Computed values

* F-43m AlAs with [Sn_Al] = 1.4×10²¹ cm⁻³ (6.25% of Al sites), periodic dopants in charge state q = 0, undoped lattice parameters from r2SCAN, w/o SOC: LAK on r2SCAN geometries (remark: the same calculation in HSE06 missed its lab check; its carriers are neither clearly free nor bound) theoretical doped-minus-undoped band gap difference using the host-like band edges -0.028 eV
* β-Ga2O3 (C2/m) with V on 8.33% of the Ga sites (3.2×10²¹ cm⁻³), periodic array of neutral dopants, site beside 6 O, at the undoped r2SCAN lattice, no spin-orbit coupling: HSE06 on r2SCAN geometries (remark: not checked against measurements; other states lie between the host-like edges) theoretical doped-minus-undoped band gap difference using the host-like band edges 0.248 eV, theoretical occupied–unoccupied gap of the doped cell on the sampled k-grid 2.664 eV
* 2H-MoSe2 (P63/mmc) with 6.25% of the Se atoms replaced by Cl (2.0×10²¹ cm⁻³), bulk layered, fixed cell of the undoped crystal (r2SCAN+rVV10), periodic neutral dopants, 3m site, SOC excluded: r2SCAN on r2SCAN+rVV10 geometries (remark: the same calculation in HSE06 missed its lab check; another form is close in energy, and other methods may prefer it) theoretical doped-minus-undoped band gap difference using the host-like band edges -0.008 eV
* BP (F-43m) with Be on 3.12% of the B sites (1.3×10²¹ cm⁻³), periodic array of neutral dopants, at the undoped r2SCAN lattice, no spin-orbit coupling: LAK on r2SCAN geometries (remark: the same calculation in HSE06 missed its lab check) theoretical doped-minus-undoped band gap difference using the host-like band edges -0.077 eV
* I_Se-doped wurtzite CdSe (P63mc, 6.25% of Se sites, 1.1×10²¹ cm⁻³), periodically repeated neutral impurity, at the pure host's r2SCAN+rVV10 lattice constants, SOC not included: r2SCAN meta-GGA (remark: the same calculation in HSE06 missed its lab check) theoretical doped-minus-undoped band gap difference using the host-like band edges -0.010 eV
* BP (space group F-43m) doped with 6.7×10²⁰ cm⁻³ Ge occupying 1.56% of the B sublattice, periodic dopants in charge state q = 0, undoped lattice parameters from r2SCAN, w/o SOC: r2SCAN meta-GGA (remark: the same calculation in HSE06 missed its lab check) theoretical doped-minus-undoped band gap difference using the host-like band edges -0.052 eV
* 4H polytype of SiC (P6₃mc) with manganese substituted for 2.78% of its silicon atoms (1.3×10²¹ dopants per cm³), periodic supercell, dopant charge state q = 0, k site next to 4 C, undoped r2SCAN cell parameters, site point group 3m, SOC not included: TASK on r2SCAN geometries (remark: not checked against measurements; another form is close in energy, and other methods may prefer it) theoretical doped-minus-undoped band gap difference using the host-like band edges 0.138 eV
* In2O3 (Ia-3) doped with antimony to 4.8×10²⁰ cm⁻³ (1.56% of the indium sites), r2SCAN cell dimensions of the dopant-free crystal, periodic neutral dopants on 6-coordinate sites with O ligands, spin-orbit effects excluded: LAK on r2SCAN geometries (remark: the same calculation in HSE06 missed its lab check) theoretical doped-minus-undoped band gap difference using the host-like band edges -0.092 eV
* Si3Ge:Zn (P-4m2, [Zn] = 7.5×10²⁰ cm⁻³, 6.25% of Ge sites), ordered-alloy model without spin-orbit coupling, periodic arrangement of neutral dopant atoms, undoped bulk r2SCAN cell dimensions: TASK on r2SCAN geometries (remark: the same calculation in HSE06 missed its lab check) theoretical doped-minus-undoped band gap difference using the host-like band edges -0.170 eV
* P-4m2 phase of Si3Ge in which lead substitutes for 4.17% of the silicon atoms (1.5×10²¹ dopants per cm³), ordered-alloy crystal, periodically repeated neutral dopant, C2v site next to 2 Si and 2 Ge, fixed undoped r2SCAN cell, no spin–orbit coupling: TASK on r2SCAN geometries (remark: the same calculation in HSE06 missed its lab check; another form is close in energy, and other methods may prefer it) theoretical doped-minus-undoped band gap difference using the host-like band edges -0.093 eV
* AlP (F-43m) with C on 3.12% of the P sites (7.6×10²⁰ cm⁻³), periodic array of neutral dopants, at the undoped r2SCAN lattice, no spin-orbit coupling: TASK on r2SCAN geometries (remark: the same calculation in HSE06 missed its lab check) theoretical doped-minus-undoped band gap difference using the host-like band edges -0.014 eV
* Zn2SnO4 (P4122) doped to 1.5×10²¹ cm⁻³ with Al on the Zn sublattice (6.25% of sites), periodic supercell, dopant charge state q = 0, site next to 6 O, undoped r2SCAN cell parameters, site point group 2, SOC not included: TASK on r2SCAN geometries (remark: the same calculation in HSE06 missed its lab check) theoretical doped-minus-undoped band gap difference using the host-like band edges -0.033 eV
* InSb (F-43m) with Mg on 6.25% of the In sites (9.0×10²⁰ cm⁻³), periodic array of neutral dopants, at the undoped r2SCAN+rVV10 lattice, no spin-orbit coupling: LAK on r2SCAN geometries (remark: the same calculation in HSE06 missed its lab check) theoretical doped-minus-undoped band gap difference using the host-like band edges 0.128 eV
* ZnO (P63mc) with Br on 1.39% of the O sites (5.9×10²⁰ cm⁻³), periodic array of neutral dopants, at the undoped r2SCAN lattice, no spin-orbit coupling: TASK on r2SCAN geometries (remark: the same calculation in HSE06 missed its lab check) theoretical doped-minus-undoped band gap difference using the host-like band edges -0.019 eV
* F-43m BP with [Si_P] = 1.3×10²¹ cm⁻³ (3.12% of P sites), periodic dopants in charge state q = 0, undoped lattice parameters from r2SCAN, w/o SOC: TASK on r2SCAN geometries (remark: the same calculation in HSE06 missed its lab check) theoretical doped-minus-undoped band gap difference using the host-like band edges -0.091 eV
* F-43m BP with [S_P] = 2.7×10²¹ cm⁻³ (6.25% of P sites), periodic dopants in charge state q = 0, undoped lattice parameters from r2SCAN, w/o SOC: r2SCAN meta-GGA (remark: the same calculation in HSE06 missed its lab check) theoretical doped-minus-undoped band gap difference using the host-like band edges 0.012 eV
* HfS2 (P-3m1) with N on 2.08% of the S sites (6.2×10²⁰ cm⁻³), bulk layered crystal, periodic array of neutral dopants, at the undoped r2SCAN+rVV10 lattice, no spin-orbit coupling: r2SCAN on r2SCAN+rVV10 geometries (remark: the same calculation in HSE06 missed its lab check) theoretical doped-minus-undoped band gap difference using the host-like band edges 0.092 eV
* Si3Ge (P-4m2) with C on 0.521% of the Si sites (1.9×10²⁰ cm⁻³), ordered alloy, periodic array of neutral dopants, site beside 4 Si, at the undoped r2SCAN lattice, site symmetry -42m, no spin-orbit coupling: LAK on r2SCAN geometries (remark: the same calculation in HSE06 missed its lab check; another form is close in energy, and other methods may prefer it) theoretical doped-minus-undoped band gap difference using the host-like band edges -0.007 eV
* InSb (space group F-43m) doped with 9.0×10²⁰ cm⁻³ Ge occupying 6.25% of the Sb sublattice, periodically repeated neutral impurity, at the pure host's r2SCAN+rVV10 lattice constants, SOC not included: HSE06 on r2SCAN geometries (remark: this method missed its lab check) theoretical doped-minus-undoped band gap difference using the host-like band edges -0.088 eV
* AlSb (space group F-43m) doped with 5.4×10²⁰ cm⁻³ Cd occupying 3.12% of the Al sublattice, periodically repeated neutral impurity, at the pure host's r2SCAN+rVV10 lattice constants, SOC not included: LAK on r2SCAN geometries (remark: the same calculation in HSE06 missed its lab check) theoretical doped-minus-undoped band gap difference using the host-like band edges -0.075 eV
* GaN (space group P6_3mc) doped with 6.1×10²⁰ cm⁻³ of Al replacing 1.39% of the Ga atoms, periodic dopants in charge state q = 0, undoped lattice parameters from r2SCAN, w/o SOC: LAK on r2SCAN geometries (remark: the same calculation in HSE06 missed its lab check) theoretical doped-minus-undoped band gap difference using the host-like band edges 0.024 eV
* P-4m2 phase of GaAlAs2 in which selenium substitutes for 6.25% of the arsenic atoms (1.4×10²¹ dopants per cm³), ordered-alloy model without spin-orbit coupling, periodic arrangement of neutral dopant atoms, undoped bulk r2SCAN cell dimensions: r2SCAN meta-GGA (remark: the same calculation in HSE06 missed its lab check) theoretical doped-minus-undoped band gap difference using the host-like band edges 0.014 eV